## monoclinic ordered Sc$_2$As$_{0.5}$Sb$_{0.5}$Bi [P2/m, No. 10], P substitutional on Bi (site 1 of 2), substituted fraction x = 1/8
SOGGA results
density of states within about 0.4 eV of the Fermi energy: 0.251 states/eV per atom

## cubic ZrCrNi$_4$ [F-43m, No. 216], Nb substitutional on Zr, substituted fraction x = 1/4
r²SCAN results
remark: not the ground state
density of states within about 0.4 eV of the Fermi energy: 0.849 states/eV per atom
spin polarization near the Fermi level: -10.08 %
total spin magnetic moment of the cell: 20.89 μB
largest single-site spin moment (m$_{max}$): 3.575 μB

## Pd3Pb2Te2 [Pmmn], neutral B interstitial, 28-atom cell
HSE06 results
density of states within about 0.4 eV of the Fermi energy: 0.264 states/eV per atom

## Pd3S [Cmcm]
r²SCAN results
density of states within about 0.4 eV of the Fermi energy: 0.497 states/eV per atom